Computed values

Sb in a void of the film (site 1, with 5 Hf and 5 Si as neighbours) at a contact of amorphous Hf0.50Si0.50 on Si, sample 2 | r²SCAN | added volume ΔV from the dopant 18.7 Å³ | residual ΔE after dopant removal 0.020 eV | absolute value of the volume change that persists after the dopant is removed 5.1 Å³
antimony diffusion step at the Si(001)/SiO₂ boundary following Si²⁺–Si³⁺–O (entry 6 in structural model B, with Si–Si = 2.32 Å and Si–O–Si = 137°) | HSE06 (VASP, on relaxed structures, arrangements: 3, test path: True) | E_mig 0 eV
pathway for AlCl insertion into the H₃C-SiH₃ bond | HSE06 (PySCF) | ΔEST of the inserting species 269.79 kJ mol⁻¹
Ru(10-12) GB with S_Ru at the expanded site | r²SCAN | per-defect segregation energy -0.91 eV | grain boundary energy per unit area 0.15 J m⁻² | grain boundary expansion 1.14 Å | grain boundary specific resistivity 0.698 fΩ m²
O/Ir(1 ML)/Pd/Cu(111) (ε = +4.2%) | HSE06 (our DFT code) | O chemisorption energy at 1/4 ML -2.33 eV | adsorption-induced work-function shift ΔΦ at θ = 1/4 ML 0.15 eV
Ru (11-24) grain boundary | r2SCAN (our DFT code, on a learned potential's structure, transmission mesh ang: 130) | grain boundary specific resistivity 0.684 fΩ m²
P dopant occupying Si site 2 in plane 2 of an amorphous Co₀.₅₀Si₀.₅₀ contact to Si (1 Co and 4 Si nearest neighbors, sample 1) | r²SCAN | added volume ΔV from the dopant -0.851 Å³ | residual ΔE after dopant removal -7e-05 eV | absolute value of the volume change that persists after the dopant is removed 0.028 Å³
antimony incorporated in the film on the Si site surrounded by 5 Ti and 2 Si atoms (site 22) in wide sample 6 of silicon contacted with amorphous Ti₀.₅₀Si₀.₅₀ | HSE06 + SOC | impurity segregation energy from the bulk -0.61 eV | change in n-type Schottky barrier height -0.002 eV
oxygen on Mo_ML/W(110) exposed to 150 L O₂ at 400 K | kinetic Monte Carlo on r2SCAN (VASP) | O adatom coverage 0.85 ML
Ga-doped a-Zr₀.₅₀Si₀.₅₀/Si contact (sample 1, dopant on Si site 3 in plane 2, with 4 Si neighbors) | r2SCAN (our DFT code, on VASP's structure) | impurity segregation energy from the bulk -0.52 eV | change in n-type Schottky barrier height 0.253 eV
oxygen on Rh_ML/Ir(111) exposed to 100 L O₂ at 600 K | r2SCAN (VASP) | differential E_ads(O) at final coverage -1.69 eV | average adsorption energy E_ads per oxygen adatom -1.87 eV
oxygen on Cu_ML/Rh(111) | the mean of r2SCAN and BEEF-vdW | O chemisorption energy at 1/4 ML -1.95 eV | differential O chemisorption energy (1/4 → 1/2 ML) -0.84 eV | incremental adsorption energy of O from 1/2 to 1 ML coverage 0.6 eV | adsorption-induced work-function shift ΔΦ at θ = 1/4 ML 0.89 eV | out-of-plane O vibration frequency at 1/4 monolayer 427 cm^-1 | energy change ΔE for reversing the order of the top two layers beneath an oxygen adlayer 0.018 eV/atom
a Σ13(510) grain boundary in Cu, second form, with its tight atom taken out | r²SCAN | per-defect segregation energy -1.40 eV | grain boundary energy per unit area 0.952 J m⁻² | grain boundary expansion 0.257 Å | grain boundary specific resistivity 0.109 fΩ m²
Cu Σ3(110) twist GB co-doped with C and S on the large- and small-volume substitutional sites, respectively | r²SCAN | per-defect segregation energy -0.64 eV | grain boundary energy per unit area 0.0700 J m⁻² | grain boundary expansion 1.03 Å | grain boundary specific resistivity 0.991 fΩ m²
Ge moving between two O atoms bonded to the same Si⁴⁺ at the Si(001)/SiO₂ interface (model A, around site 17, with Si–O–Si angles of 142° and 165°) | HSE | E_mig 0.85 eV
B hopping along Si⁰-Ge(for Si²⁺)-O at a Si(001)/SiO2 interface, model B (entry 32: Si-Si 2.38 Å, Si-O-Si 143°) at -5.0% strain | HSE | energy change ΔE of the diffusion jump 1.36 eV
a Σ5(310) grain boundary in Mo with its tight atom taken out, in a 2-fold cell | r2SCAN (our DFT code, on a learned potential's structure, mesh ang: 32) | per-defect segregation energy -1.40 eV | grain boundary energy per unit area 2.725 J m⁻²
O/Re(0001) at +6% strain | the mean of r2SCAN and BEEF-vdW | incremental adsorption energy of O from 1/2 to 1 ML coverage -3.24 eV | energy change ΔE for reversing the order of the top two layers beneath an oxygen adlayer 0.00 eV/atom
a Σ11(113) grain boundary in Cu with its roomy atom taken out and S for its tight atom, in a 2-fold cell | r²SCAN | per-defect segregation energy -0.399 eV | grain boundary energy per unit area 0.642 J m⁻² | grain boundary expansion 1.19 Å | grain boundary specific resistivity 0.879 fΩ m²
B-doped a-Ni₀.₅₀Si₀.₅₀/Si contact (sample 3, dopant on Si site 1 in plane 1, with 4 Si neighbors) | r²SCAN | added volume ΔV from the dopant -16.0 Å³ | residual ΔE after dopant removal 0.064 eV | absolute value of the volume change that persists after the dopant is removed 3.5 Å³
P migration in the +1 charge state along the Si⁴⁺-O-Si⁴⁺ bridge in amorphous SiO₂ (model F, bridge 38, Si-O-Si angle 141°) | HSE | energy of formation relative to the atom in the silicon crystal and an identically charged host -0.16 eV
Σ19(331) Rh grain boundary with S at interstitial site 1 and O at the loose substitutional site | r2SCAN (VASP, on a learned potential's structure, cutoff ev: 450, mesh ang: 32, semicore: True) | per-defect segregation energy -1.55 eV
Te hopping along O-Si⁴⁺-AlH(for O) at a Si(001)/SiO2 interface, model B (around 30: Si-O-Si 153° and 157°) | r2SCAN (VASP, relaxed, mesh: 1, repeats: 2x2x1, spin orbit: False) | energy change ΔE of the diffusion jump -2.31 eV
Se for Si in plane 1 (site 1, with 4 Si as neighbours) at a contact of amorphous Ti0.33Si0.67 on Si, sample 2 | HSE06 + SOC | impurity segregation energy from the bulk -1.64 eV | change in n-type Schottky barrier height -0.467 eV